| crystal | space group | case | theory | remark | isotropic hfcc a(³¹P) [MHz] | ³¹P anisotropic hyperfine coupling constant b (A∥ = a + 2b) [MHz] |
|---|---|---|---|---|---|---|
| zincblende InP | F-43m, no. 216 | indium-on-phosphorus antisite (In_P), charge +3, spin 1/2, about Cs symmetry, nucleus: P with 4 In at 2.54 to 2.56 Å, 7.39 Å from the atom with the most spin, mean of 2 alike | HSE06 | this charge is never the stable one; the isotropic part lacks core polarization | 19.4 | 5.59 |
| HfSiO4 | I41/amd, no. 141 | fluorine–phosphorus defect pair (F_O–P_Si), charge -1, spin 1/2, about C1 symmetry, nucleus: P with 3 O at 1.66 to 1.78 Å and 1 Si at 2.45 Å, part of the defect and with the most spin | r2SCAN on HSE06 geometries | this charge is never the stable one; the isotropic part lacks core polarization | 1795 | 184 |
| zinc-blende GaP | F-43m | Pt on Ga's site, charge +1, spin 1, about Cs symmetry, nucleus: P with 4 Ga at 2.35 to 2.36 Å, 5.96 Å from the atom with the most spin, mean of 2 alike | HSE06 | the ground state is unsure; the isotropic part lacks core polarization | 16.8 | 7.37 |
| Si2N2O | Cmc21, no. 36 | aluminum–phosphorus defect pair (Al_Si–P_Si), charge -1, spin 1/2, about C1 symmetry, nucleus: P with 1 O at 1.61 Å and 3 N at 1.71 to 1.89 Å, part of the defect and with the most spin | HSE06 | this charge is never the stable one; the isotropic part lacks core polarization | 2836 | 118 |
| alpha-quartz GeO2 | P3121 | Hf on Ge's site next to P on Ge's site, charge 0, spin 1/2, about C1 symmetry, nucleus: P with 4 O at 1.53 to 1.56 Å, part of the defect, 3.55 Å from the atom with the most spin | HSE06 | this charge is never the stable one; the isotropic part lacks core polarization | -5.37 | 1.40 |